Calculated properties

formula & space group & system & theory & remark & result \\
\hline
Zn4As2IBr & I-4 & - & PET-OMAD-S (machine-learned potential) & - & volume per atom 25.5 Å³/atom \\
tetragonal ZrTiSi & I4/mmm & +2.4% equibiaxial strain in (001) & LDA & - & volume per atom 17.2 Å³/atom \\
KNaYScTe4 & P2/m & - & PBEsol & - & frequency of the lowest Γ-point optical mode (negative values denote imaginary frequencies) 49.71 cm^-1 \\
HgZnS2 & Pna21 & - & PET-MAD-S 1.6 (machine-learned potential) & without LO-TO splitting & highest Γ-point phonon frequency 317 cm^-1 \\
tetragonal GeSi₂ & I4₁/amd & - & r2SCAN & without LO-TO splitting & highest Γ-point phonon frequency 489 cm^-1 \\
K4Pd2S5O & Cm & - & BLYP & doubtful: it includes the strain energy of another functional's geometry & formation enthalpy -0.72 eV per atom \\
rhombohedral Cs₅CuSb₂ & R-3m & - & PBEsol & doubtful & one-third of the trace of the high-frequency dielectric tensor 7.523; n_avg (long-wavelength limit, mean over directions) 2.743 \\
rhombohedral Pb₃MgGeTe₅ & R3m & - & PBEsol & without LO-TO splitting & highest Γ-point phonon frequency 206 cm^-1 \\